Simulation summary

crystal	space group	system	theory	remark	magnetic moment [μB/atom]	measured
Fe	-	(001) film, about 9 Å thick, with Co for the outermost Fe	LDA (VWN)	-	2.19	-
L12 Fe3Ni	Pm-3m, no. 221	-	GGA-PBEsol	-	1.59	-
intermetallic MnAu4 (110) surface	I4/m, no. 87	d_slab = 13.7 Å	GGA-PBEsol	-	0.85	-
CsCl-type BeCo	-	-	LDA (VWN)	-	0.18	-
chromium manganese arsenide (CrMnAs2)	Pmc21, no. 26	-	LDA	-	0.78	-
CoCu3	Pm-3m	-	GGA-PBE	-	0.31	-
MnSbSe2I	C2/m	-	GGA-PBE	-	1.00	-
intermetallic Ni2AuAg (010) surface	C2/m, no. 12	d_slab = 8.3 Å	LDA	-	0.23	-
D019 MoCo3 (10-10) surface	P63/mmc, no. 194	d_slab = 13.3 Å	r2SCAN+rVV10	doubtful	0.57	-
MnFeO2	I41/amd	(001) surface, 8.9 Å film	GGA-PBE	-	2.14	-
intermetallic MnCoAl2 (110) surface	P4/mmm, no. 123	d_slab = 4.0 Å	GGA-PBEsol	-	0.65	-
LiMnPO4	I-4	(100) surface, 4.8 Å film	GGA-PBEsol	-	0.71	-
Br1 Cl5 Ni3	Cm, no. 8	-	LDA	-	0.67	-
MnSb (manganese antimonide)	P63/mmc, no. 194	-	GGA-PBE	-	1.50	saturation moment per atom 1.75 μB
manganese niobium phosphide (MnNbP2)	P-3m1, no. 164	-	BLYP	-	0.48	-
L12 FeNi3 (111) surface	-	d_slab = 4.0 Å	r²SCAN	-	1.35	-
intermetallic MnAuZn2 (110) surface	P4/mmm, no. 123	d_slab = 5.9 Å	GGA-PBEsol	-	0.80	-
ilmenite TiCoO3	-	-	PBE+U	-	0.60	-
B20 manganese monosilicide (001) surface	-	d_slab = 4.5 Å	BLYP	-	1.06	-
L21 Co2CrSi (110) surface	-	d_slab = 6.0 Å	BLYP	-	0.57	-
layered perovskite Sr2VO4 (001) surface	-	d_slab = 12.6 Å	r²SCAN	-	0.14	-
holmium scandium antimonide (HoScSb2)	R-3m, no. 166	-	GGA-PBEsol	-	0.93	-
Heusler VCo2Sn	-	-	GGA-PBE	-	0.75	saturation moment per atom 0.3 μB (L2_1)
magnesium iron oxide (MgFe2O3)	I4/mmm, no. 139	(001) face, d_slab = 6.4 Å	LDA	-	1.33	-
intermetallic SmCd (110) surface	Pm-3m, no. 221	d_slab = 5.5 Å	GGA-PBE	-	3.16	-
intermetallic Fe2Co	-	thin (010)-oriented layer, film thickness ~8 Å, {110}-oriented with respect to the parent cubic axes	r²SCAN	-	2.45	-
intermetallic Co6Pd	C2/m, no. 12	-	GGA-PBEsol	-	1.50	-
lutetium iron aluminum oxide (LuFeAlO4)	Cm, no. 8	-	AM05	-	0.57	-
rutile-type vanadium(II) fluoride (001) surface	-	d_slab = 4.9 Å	LDA+U	-	1.00	-
gadolinium yttrium bromide (GdYBr6)	C2, no. 5	2D sheet, thickness 1 layer	PBE+D3(BJ)	-	0.88	-
KTiS2	R-3m	(11-20) surface, 3.7 Å film	GGA-PBE	-	0.25	-
L12 Pt3Mn (111) surface	-	d_slab = 6.8 Å	WC	-	1.14	-